Computed values

* Ir4Co6AgRh (Fmm2): PBEsol computed band gap 0.00 eV